Compound	Space group	Method	Remark	Formation energy [eV per atom]
GaRh3Sc2	P-3m1	DFT-HSE06	doubtful: it includes the strain energy of another functional's geometry	-1.24
PbInLa6Ge	P-6	PET-OMAD-S (machine-learned potential)	-	-0.52